Calculations on rock salt BaO (space group Fm-3m) with G0W0@r2SCAN yield a calculated G0W0 direct quasiparticle gap of 3.79 eV.
Calculations on trigonal Sc4In2O9 (space group P-3c1) with G0W0@r2SCAN yield a calculated G0W0 direct quasiparticle gap of 5.89 eV.
With G0W0@r2SCAN, we obtain for orthorhombic Sr2Ge a calculated G0W0 direct quasiparticle gap of 0.92 eV.
With G0W0@r2SCAN, we obtain for phenacite-type Zn2GeO4 a calculated G0W0 direct quasiparticle gap of 4.92 eV.
Calculations on perovskite YScO3 (gap: G0W0) with G0W0@r2SCAN yield a calculated G0W0 direct quasiparticle gap of 7.16 eV.
Calculations on cubic Ba2InSbO6 (space group Fm-3m) with G0W0@r2SCAN yield a calculated G0W0 direct quasiparticle gap of 3.22 eV.
Calculations on monoclinic Zr2(PO4)2(SO4) (space group Pc) with G0W0@r2SCAN yield a calculated G0W0 direct quasiparticle gap of 7.71 eV.
Calculations on Hf3SnO8 (space group P2) with G0W0@r2SCAN yield a calculated G0W0 direct quasiparticle gap of 6.26 eV.
Calculations on cubic K2LiAlF6 (space group Fm-3m) with G0W0@r2SCAN yield a calculated G0W0 direct quasiparticle gap of 13.15 eV.
With G0W0@r2SCAN, we obtain for Pr4O4(PO4)Cl (space group Pmn21) (remark: 4f levels left out) a calculated G0W0 direct quasiparticle gap of 6.96 eV.
With G0W0@r2SCAN, we obtain for Sr2MgGe2O7 melilite a calculated G0W0 direct quasiparticle gap of 6.75 eV.
Calculations on orthorhombic TiSnO4 (space group Cmmm) with G0W0@r2SCAN yield a calculated G0W0 direct quasiparticle gap of 3.70 eV.
Calculations on Zn2TaN3 (space group Cmc21) with G0W0@r2SCAN yield a calculated G0W0 direct quasiparticle gap of 3.87 eV.
With G0W0@r2SCAN, we obtain for orthorhombic Sr2Si5N8 (space group Pmn21) a calculated G0W0 direct quasiparticle gap of 5.13 eV.
Calculations on orthorhombic SrDy2O4 (space group Pnma) with G0W0@r2SCAN (remark: 4f levels left out) yield a calculated G0W0 direct quasiparticle gap of 5.99 eV.
Calculations on rhombohedral Sr14Sn3As12 (space group R3) with G0W0@r2SCAN yield a calculated G0W0 direct quasiparticle gap of 1.74 eV.